First-principles data

monoclinic HfO₂, S_O–S_O
functional: PBE0
remark: the host may rearrange around S_O–S_O(+8); S_O–S_O(+8) may not be converged; a level of S_O–S_O may be missing
binding energy (S_O•••• + S_O•••• → (S_O–S_O)••••••••, energy released on pairing): -1.54 eV